First-principles data

We ran LAK on r2SCAN geometries on an O atom (neighbours Ga at 1.87 Å (which has 5 O), Zn at 1.92 Å (4 O), Zn at 1.96 Å (4 O); 2.66 Å from the defect) at an O vacancy holding two H (charge +1; as two H on metals; the missing O was bonded to 1 Ga and 2 Zn; nearest metals Zn at 1.7 Å, Zn at 2.6 Å, Ga at 3.5 Å, Zn at 3.5 Å and Zn at 3.5 Å) in amorphous InGaZnO4 (remark: a learned potential made the glass; this form is never the stable one in HSE06) and found that its isotropic ¹⁷O hyperfine coupling is -35.9 MHz, its principal ¹⁷O hyperfine value (smallest in size) is -23.1 MHz, its principal ¹⁷O hyperfine value (middle in size) is -23.5 MHz and its principal ¹⁷O hyperfine value (largest in size) is -61.1 MHz.